DFT results

## ordered Cd0.6Hg0.4Se [R3m, no. 160]
Stillinger-Weber (force field) results
lowest ω_opt(Γ) (< 0 if imaginary): 32.66 cm⁻¹

## BaSr3Co2Pd2N2 [Fmmm, no. 69], +1% biaxial strain parallel to (010), zero out-of-plane strain
DFT-r2SCAN results
lowest ω_opt(Γ) (< 0 if imaginary): -33.33 cm⁻¹

## blue gold (AuIn2), +1.6% uniaxial deformation along [111], cell otherwise fixed
DFT-HSE06 results
lowest ω_opt(Γ) (< 0 if imaginary): 108.7 cm⁻¹

## LaMnSbO6 [P312, no. 149], -3% (10-10) biaxial strain
DFT-PBEsol results
lowest ω_opt(Γ) (< 0 if imaginary): 105.7 cm⁻¹